First-principles data

crystal  case  theory  remark  normal stress under 16.5% tensile strain [GPa]  normal stress under 18% tensile strain [GPa]
Σ5 [001]-axis symmetric tilt grain boundary with (310) boundary plane in fcc Cu  stretched perpendicular to the GB plane at 0 K, in-plane lattice parameters fixed, bicrystal of 40 sites, 3.6 Å minimum width, GBs 12 Å apart, energy cutoff of 520 eV, strain measured from the undoped bicrystal length, tension taken as positive  RPBE  not fully relaxed  8.6  8.4